According to HSE12, PtRh$_2$Zn (space group Cmmm) has a volume of 14 Å³ per atom.

According to r2SCAN, In$_2$PbI$_6$ (space group R3) has a static dielectric constant of 15.

According to MS2, LiZrRhGe (space group F$\bar{4}$3m) has a formation energy of -0.8 eV per atom.

According to PBEsol, SrMgO$_2$ (space group R$\bar{3}$m) has a formation energy of -2.6 eV per atom.

At the RS-DDH level, HfTeSe$_4$ (space group C2/m) shows a calculated band gap of 0.8 eV.

At the r2SCAN level, Cd3S2Se (space group Imm2) shows a formation energy of -0.8 eV per atom.

According to LDA, In$_2$GaB$_6$ (space group R$\bar{3}$m) has a calculated band gap of 0.0 eV.

According to PBEsol, Ba$_2$Sc$_2$O$_5$ (space group C2/m) has a volume of 16 Å³ per atom.